Simulation summary

r2SCAN gives Ti segregant at the Ta-terminated Ir(111)/WC-type TaN(0001) coincidence interface (most energetically favourable site, 1 impurity atom per 1.02 nm², cell matching 16:13, misorientation 13.9°, strain on TaN 2.7%/2.7%) (remark: an idealized interface, with no sites tried inside the TaN) a d_min(Ti-Ir) at the Ti solute of 2.69 Å, a Bader charge of the Ti solute of 1.61 e, a Hirshfeld spin moment of the Ti solute of 0.00 Bohr magnetons and a site volume of the Ti solute from Voronoi tessellation of 14.2 Å^3.